Simulation summary

Task: estimate the DFT-r2SCAN result for a substitutional chlorine impurity (Cl_O) in amorphous In-Ga-Zn-O of composition In:Ga:Zn = 2:3:1 (in place of an O atom that was bonded to Ga at 1.84 and 1.85 Å and In at 2.16 Å, Fermi level at the bottom of the conduction band, with 1/2 Cl₂ and 1/2 O₂ as references) (remark: a learned potential made the glass; not checked against measurements; one site in one model).
Answer: E^f (q = +1) 2.02 eV

Q: What does HSE06-D3(BJ)//r2SCAN+rVV10 with a ωB97M-V cluster correction give for the etch step (*N)2(*NH)SiF + NH3(g) → (*N)2SiF(NH2)···*NH2 (NH3 adding across the Si-N back bond (to *NH)) on β-Si₃N₄(0001) with NH₂ and NH coverages of 6.0 and 6.0 nm⁻² (1.50 nm² surface cell) (remark: r2SCAN+rVV10 missed its lab check on barriers; a higher saddle may lie on the way)?
A: The reaction barrier measured from the adsorbed initial state is 2.42 eV, the TS energy relative to isolated reactants is 2.10 eV and the Ea,rev is 0.73 eV.

Task: estimate the r2SCAN with HSE06 band edges result for Hᵢ in monoclinic HfO₂ (P2₁/c) (dopant-favourable growth limit, μ_H − μ_H(elemental) = -0.71 eV) (remark: a lower state may be missing; not checked against measurements).
Answer: defect formation energy ΔHD,q (q = +1, EF = EV) -1.81 eV, defect formation energy ΔHD,q (q = -1, EF = EV) 6.00 eV and formation energy with the Fermi level at midgap 1.03 eV

Task: estimate the r2SCAN+rVV10 result for a C atom (bonded to 2 C; one of 2 alike) of gaseous 3-hexyne (isolated molecule).
Answer: smallest bond length d(C–C) 1.21 Å and longest C–C bond length 1.45 Å

Q: What does scalar-relativistic ωB97M-V give for an isolated neutral V–Ga atom pair (lowest state found, E(AB) − E(A) − E(B)) (remark: not checked against measurements)?
A: The interaction potential at an internuclear distance of 2 Å is 0.267 eV and the interaction potential at an internuclear distance of 2.2 Å is -0.661 eV.

Task: estimate the HSE06-D3//r2SCAN+rVV10 result for the N adatom on GaN(0001) with 3/4 of the top-layer Ga atoms capped by OH and 1/4 by H₂O (coverage 0.95 per nm², reacted: NOH2 (with H2O from the surface, on Ga)) (remark: not checked against measurements; the slab has an unscreened polarization field; the surface is metastable, as it has a lower form; other products may be lower).
Answer: reactive chemisorption energy, gas-phase reference (negative = exothermic) -2.27 eV

Task: estimate the DFT-r2SCAN result for Ni substituting for Ti at the (011) twin boundary in C54 TiSi2 (0.88 solute atoms per nm², with a the shortest axis and c the longest).
Answer: shortest Ni-Si contact 2.48 Å, net Bader charge of the Ni solute atom -0.08 e and expansion normal to the boundary relative to the clean boundary -0.01 Å

Q: What does r2SCAN-D4//PBE0-D3(BJ) give for the gas-phase reaction Mo(NEtMe)5 → MoH(NEtMe)4 + MeN=CHMe (remark: not checked against measurements)?
A: The ΔH(298 K) of reaction is 103.4 kJ mol⁻¹.

Q: What does DFT-PBEsol give for diffusion of the Si self-interstitial along the coincidence interface of C54 TiSi2(001) with Si-terminated 3C-SiC(111) (3:7 surface cell match, 10.7° rotation, SiC strained by 1.6% and 1%, a < b < c setting) (remark: the same calculation in r2SCAN missed its lab check; an idealized interface; may depend on the cell's width)?
A: The energy barrier to migration along [110] is 0.87 eV, the Em in the plane, perpendicular to [110] is 0.87 eV, the lowest activation energy for migration along the boundary minus that in the bulk is 0.77 eV and the migration barrier in the easiest direction minus the bulk's, plus the segregation energy is 0.26 eV.

Task: estimate the r2SCAN ΔSCF on r2SCAN+rVV10 geometries result for a Cl atom (bonded to Hf; one of 4 alike) of intact adsorbed HfCl4 on Si(100)-(2×1) with two H atoms per dimer, one at each end (adsorption density 0.85 nm⁻²) (remark: not checked against measurements).
Answer: Cl 2p3/2 binding energy minus that of Cl bonded to Hf in gaseous HfCl₄ -1.76 eV, initial-state contribution to the Cl 2p3/2 core-level shift relative to Cl bonded to Hf in gas-phase HfCl₄ -0.47 eV and screening contribution to the Cl 2p3/2 binding energy shift with respect to Cl bound to Hf in gaseous HfCl₄ -1.29 eV

Task: estimate the B2GP-PLYP-D3(BJ)//ωB97X-D3(BJ) result for the gas-phase ion-pair formation e⁻ + IrMeCl → IrCl⁻ + CH3⁺ + e⁻ (remark: not checked against measurements; a ground state's spin is unsure).
Answer: 0 K thermochemical threshold energy 10.58 eV

Task: estimate the DFT-r2SCAN result for interstitial Si in C (Fd-3m) (neutral, 2 unpaired electrons).
Answer: interatomic distance r(Si–C) to the 5th closest C atom 1.92 Å and spring constant along the line from silicon to the 5th closest carbon atom 6.0 eV/Å²

Q: What does DFT-PBEsol give for Hf₀.₇₅Zr₀.₂₅O₂ (polar orthorhombic Pca2₁) doped with Al on 12.5% of the cation sublattice and charge-balanced by vacancies on 3.12% of O sites (0 GPa, Hf₂₁Zr₇Al₄O₆₂ quasirandom supercell, single configuration, single domain, 1-axis on the long axis, 3-axis on the polarization vector as defined from cubic fluorite) (remark: not checked against measurements)?
A: The d33,f (clamped film, along c) is -6.93 pm/V.

Q: What does r2SCAN+rVV10//rev-vdW-DF2 give for the reaction CCHCHCHCO* → CCHCHCHC* + O* on Rh(111) precovered with 7.9 O per nm² (1.01 nm² cell) (remark: the same calculation in rev-vdW-DF2 missed its lab check on clean surfaces' barriers; the layer rearranges into a higher form than its reference, and a lower one may exist; the barrier may be too high, as the path starts above the reactants' lowest state; the search may have missed a lower arrangement of the layer; the slab's lower magnetic state isn't used)?
A: The ETS − EIS, with the adsorbed reactant as initial state is 2.20 eV and the reverse activation energy relative to the separately adsorbed products is 1.51 eV.

Q: What does r2SCAN+rVV10 give for gadolinium-doped wurtzite Al₀.₇₅Sc₀.₂₅N (8.33% of cation sites) (0 GPa, one Al₃₂Sc₁₂Gd₄N₄₈ quasirandom supercell, spatially uniform +P to −P switching through P6_3/mmc) (remark: this method missed its lab check; real films switch at far lower fields)?
A: The Ec (intrinsic, max. path slope, forward) is 18.0 MV/cm and the intrinsic Ec from the steepest slope of the path (backward) is 16.8 MV/cm.

Task: estimate the B2GP-PLYP-D3(BJ)//ωB97X-D3(BJ) result for the gas-phase dissociative ionization e⁻ + GeH2Me → GeH2⁺ (as loosely held pieces) + CH3 + 2 e⁻ (remark: not checked against measurements).
Answer: 0 K thermochemical threshold energy 10.90 eV

Task: estimate the r2SCAN+rVV10 result for monoclinic P21/c Hf₀.₅Zr₀.₅O₂ with 6.25% Al substitution on the cation sublattice and, on the O sublattice, 1.56% charge-compensating plus 3.12% uncompensated vacancies (cell and ions relaxed to zero stress, single Hf₁₅Zr₁₅Al₂O₆₁ SQS cell) (remark: not checked against measurements).
Answer: energy relative to the polar orthorhombic Pca2_1 phase -6.1 meV per formula unit

Q: What does HSE06 ΔSCF on r2SCAN geometries give for a Zn atom (with a share of the trapped electrons; neighbours O at 1.97, 2.06 and 2.09 Å; nearest metal In at 2.58 Å; 2.43 Å from the defect) at interstitial H (charge -1; as a hydroxyl; nearest metals Zn at 2.4 Å, Zn at 2.5 Å, Zn at 2.7 Å, In at 3.2 Å and Ga at 3.3 Å) in low-density a-InGaZnO₄ model with ρ = 5.53 g·cm⁻³ (remark: not checked against measurements; a learned potential made the glass; it may ionize in a larger cell; metals trap two of the electrons, and in HSE06 such forms are almost never as stable as charge +1; includes a lasting rearrangement of the glass; without the cell's charged background, about 0.2 eV higher per unit of positive charge)?
A: The ΔBE(Zn 2p) relative to the Zn mean in the defect-free film is -0.23 eV.

Task: estimate the PBEsol on r2SCAN+rVV10 geometries result for a free-standing (010) slab of nonpolar orthorhombic (Pbcn) Hf₀.₅Zr₀.₅O₂ with 4 cation layers (indices defined for lattice constants 4.9, 5.7, 5.2 Å, hafnium and zirconium occupying alternate planes, nothing adsorbed) (remark: not checked against measurements).
Answer: surface formation energy (mean of both faces) 1.29 J/m^2, ΔE vs. bulk monoclinic (P21/c) 666.6 meV per cation, total energy of the corresponding bulk phase relative to the bulk m-phase (P21/c) 146.2 meV per cation and absolute electrostatic potential energy difference between the vacuum regions on either side of the slab 0.15 eV

Q: What does LAK + Landauer transport give for the Σ21 (4-21)[11-2] symmetric tilt grain boundary in fcc Ag (remark: the same calculation in r2SCAN missed its lab check)?
A: The specific resistance (resistance × area) is 0.102 fΩ m², the 1 − T̄ (T̄ = mean electron transmission probability) is 8.28 % and the G/A (Landauer) is 0.8093 ×10¹⁵ S/m².

Task: estimate the DFT-PBEsol result for Be-alloyed rock-salt MgO containing 5 Be in place of Mg per 16 formula units (single SQS realization, relaxed to zero stress then held at constant strain, P1 symmetry, a ≤ b ≤ c in the pseudocubic frame, monodomain state at 0 K) (remark: the same calculation in r2SCAN+rVV10 missed its lab check; r2SCAN+rVV10 misses the rise in permittivity seen in real (Be,Mg)O films).
Answer: minimum principal static relative permittivity 10.2, middle eigenvalue of ε_static 10.9 and static dielectric constant κ along the highest-permittivity principal axis 13.2

Q: What does RPBE//rev-vdW-DF2 give for the reaction RuH* → Ru* + H* on Ru/Si-terminated CsCl-type RuSi(110)?
A: The ETS − EIS, with the adsorbed reactant as initial state is 0.47 eV.

Q: What does scalar-relativistic r2SCAN give for an isolated pair of neutral B and Bi atoms (lowest electronic state found, relative to the separate atoms) (remark: not checked against measurements; lacks spin-orbit coupling, which matters here)?
A: The interaction potential at an internuclear distance of 1.4 Å is 8.624 eV, the interaction potential at an internuclear distance of 1.5 Å is 4.516 eV, the interaction potential at an internuclear distance of 1.6 Å is 1.840 eV, the interaction potential at an internuclear distance of 1.8 Å is -0.882 eV and the interaction potential at an internuclear distance of 2 Å is -2.110 eV.

Q: What does LAK on r2SCAN geometries give for an In atom (neighbours O at 2.08, 2.19, 2.21, 2.23 and 2.48 Å; H at 1.82 Å; nearest metal In at 3.29 Å; 1.82 Å from the defect) at interstitial H (charge -1; as H on metal; nearest metals In at 1.8 Å, In at 2.0 Å, In at 3.1 Å, In at 3.4 Å and In at 3.4 Å) in amorphous In2O3 (remark: such values missed their lab check, which had only other elements; a learned potential made the glass; usually not the lowest form at this charge; includes a lasting rearrangement of the glass)?
A: The ¹¹⁵In NMR quadrupolar coupling parameter C_Q is -320 MHz and the EFG asymmetry parameter η is 0.82.